At the r2SCAN meta-GGA level, HgCd3Sb4As2P2 (space group Cm) shows a N(E) within ~0.4 eV of EF of 0.371 states/eV per atom, a highest phonon frequency at q = 0 for the cell used in the calculation of 233.6 cm⁻¹ and a mixing energy relative to Cd3HgSb4As4 and Cd3HgSb4P4 in the R3m structure of 3.693 meV/atom.